First-principles data

r²SCAN predicts that orthorhombic Ba(NO3)Cl (Pnma) has a single-axis rms displacement u_rms (Ba, 0 K) of 0.043 Å, a single-axis rms displacement u_rms (N, 0 K) of 0.058 Å, a single-axis rms displacement u_rms (Cl, 0 K) of 0.059 Å and a single-axis rms displacement u_rms (O, 0 K) of 0.075 Å.
r²SCAN gives Ba5Os3O15Cl (P63cm) (at 600 K) a κ_lat (a axis) of 0.58 W/m-K, a κ_lat (b axis) of 0.58 W/m-K and a lattice thermal conductivity along the c axis of 0.67 W/m-K.